Calculated properties

At the transition-state theory on PBEsol level, an adsorbed Nb monomer at a type-B step (triangular microfacet) on Ru(0001) (remark: the same calculation in r2SCAN+rVV10 missed its lab check on barriers; the prefactor is assumed, and may be tenfold off) shows an exchange rate per path for step descent at 25 °C of 730 s⁻¹, an exchange rate per path for step descent at 100 °C of 62000 s⁻¹, an exchange rate per path for step descent at 250 °C of 9.9e+06 s⁻¹ and an exchange rate per path for step descent at 400 °C of 1.7e+08 s⁻¹.

At the transition-state theory on r2SCAN+rVV10 level, a single tungsten adatom at an A-type step, with its square microfacet, on Ir(111) (remark: this method missed its lab check on barriers; the prefactor is assumed, and may be tenfold off) shows an exchange rate per path for step descent at 25 °C of 660 s⁻¹, an exchange rate per path for step descent at 100 °C of 58000 s⁻¹, an exchange rate per path for step descent at 250 °C of 9.4e+06 s⁻¹ and an exchange rate per path for step descent at 400 °C of 1.6e+08 s⁻¹.

At the transition-state theory on PBEsol level, a single platinum adatom at an A-type step, with its square microfacet, on Ti(0001) (remark: the same calculation in r2SCAN+rVV10 missed its lab check on barriers; a lower route may have been missed; the program warned about an electronic state; the prefactor is assumed, and may be tenfold off) shows an exchange rate per path for step descent at 25 °C of 79000 s⁻¹, an exchange rate per path for step descent at 100 °C of 2.4e+06 s⁻¹, an exchange rate per path for step descent at 250 °C of 1.2e+08 s⁻¹ and an exchange rate per path for step descent at 400 °C of 1.1e+09 s⁻¹.

At the transition-state theory on RPBE with r2SCAN+rVV10's prefactor level, a single In adatom at a B step (with a triangular microfacet) of Al(111) (remark: the same calculation in r2SCAN+rVV10 missed its lab check on barriers; the prefactor is assumed, and may be tenfold off) shows an exchange rate per path for step descent at 25 °C of 3.8e+08 s⁻¹, an exchange rate per path for step descent at 100 °C of 1.9e+09 s⁻¹, an exchange rate per path for step descent at 250 °C of 1.1e+10 s⁻¹ and an exchange rate per path for step descent at 400 °C of 3.1e+10 s⁻¹.

According to transition-state theory on r2SCAN+rVV10 with RPBE's prefactor, an adsorbed Mo monomer at a type-B step (triangular microfacet) on Co(0001) (remark: this method missed its lab check on barriers; the prefactor is assumed, and may be tenfold off; only a scale, as the barrier is under 3 kT) has an exchange rate per path for step descent at 250 °C of 3.6e+11 s⁻¹ and an exchange rate per path for step descent at 400 °C of 5.9e+11 s⁻¹.

At the transition-state theory on PBEsol with r2SCAN+rVV10's prefactor level, an adsorbed Sb monomer at a type-B step (triangular microfacet) on Ag(111) (remark: the same calculation in r2SCAN+rVV10 missed its lab check on barriers; the prefactor is assumed, and may be tenfold off; only a scale, as the barrier is under 3 kT) shows an exchange rate per path for step descent at 25 °C of 1.2e+11 s⁻¹, an exchange rate per path for step descent at 100 °C of 2.1e+11 s⁻¹, an exchange rate per path for step descent at 250 °C of 3.9e+11 s⁻¹ and an exchange rate per path for step descent at 400 °C of 5.5e+11 s⁻¹.

At the transition-state theory on PBEsol with r2SCAN+rVV10's prefactor level, a single Sn adatom at a B step (with a triangular microfacet) of Zn(0001) (remark: the same calculation in r2SCAN+rVV10 missed its lab check on barriers; the prefactor is assumed, and may be tenfold off) shows an exchange rate per path for step descent at 25 °C of 1.4e+08 s⁻¹, an exchange rate per path for step descent at 100 °C of 8.8e+08 s⁻¹, an exchange rate per path for step descent at 250 °C of 7.3e+09 s⁻¹ and an exchange rate per path for step descent at 400 °C of 2.4e+10 s⁻¹.

According to transition-state theory on r2SCAN+rVV10, a single platinum adatom at an A-type step, with its square microfacet, on Cu(111) (remark: this method missed its lab check on barriers; the adatom is metastable, as it's lower once it enters or rearranges the surface; the prefactor is assumed, and may be tenfold off) has an exchange rate per path for step descent at 25 °C of 2.3e+10 s⁻¹ and an exchange rate per path for step descent at 100 °C of 5.2e+10 s⁻¹.